Calculated properties

1. H (hydrogen) (space group Cmce): DFT-r2SCAN (remark: doubtful: it includes the strain energy of another functional's geometry) E − E(I4/mmm) -1.30 meV per atom
2. Nb2O5 (niobium pentoxide) (space group Pbam): DFT-PBE E − E(I4/mmm) -63.48 meV per atom
3. α-quartz silica: PBE+rVV10L (remark: doubtful: it includes the strain energy of another functional's geometry) E − E(I4/mmm) -26.78 meV per atom
4. CsAgO (space group I4/mmm), starting from the I4/m structure: DFT-PBEsol E − E(I4/mmm) 0.00 meV per atom